Calculated properties

3R-YCuO2
functional: r2SCAN
clamped-ion permittivity ε∞ computed with the r2SCAN functional: 4.63